Formula; Case; Functional; Remark; Arrhenius activation energy E_a with the adsorbed state as initial state, T = 250 °C [eV]; log10 of the first-order pre-exponential factor for reaction of the adsorbed species in s⁻¹ at 250 °C; log10[k(250 °C)/s⁻¹] for the adsorbed precursor state reacting
clean (100)-oriented TiN surface; "reaction [C8H17S]* + Mo(CO)6 → [C8H17S]Mo(CO)5* + CO at a full inhibitor layer of 1-octanethiol (bound by OctSH → C8H17S* + ½ H2; 5.6 per nm²), less one molecule per cell,, lateral cell area 1.78 nm², under 10 Pa of gas"; transition-state theory on r2SCAN+rVV10; "not checked against measurements; from a constrained structure, not a true saddle; its electronic state is in doubt; the reference layer relaxed to a lower form; with estimated vibrations"; 3.03; 10.6; -18.6